Calculated properties

With r2SCAN, we obtain for NbCaO3 in R3c a magnetization of 0.034 T and a spin polarisation P(EF) of 10 %.